First-principles data

At the GGA-PBEsol level, a cadmium dopant on a lithium site (Cd_Li) (site 2 of 2) in triclinic Br6CsLi2Y (space group P1) (1 in 6) shows a substitution energy of 2.99 eV.
At the SOGGA level, a lead dopant on an aluminum site (Pb_Al) (site 2 of 2) in monoclinic Al2As5B2In (space group Cm) (1 in 6) shows a substitution energy of 2.22 eV.
At the MACE-MPA-0 (machine-learned potential) level, an arsenic dopant on a tin site (As_Sn) (next to 1 Ge and 3 Si) in trigonal GeSi4Sn (space group P3m1) (1 in 6) shows a substitution energy of -0.47 eV.
According to GGA-PBEsol, a lithium dopant on a zinc site (Li_Zn) in rhombohedral AuGa2Sc4Zn (space group R-3m) (1 in 4) has a substitution energy of 0.44 eV.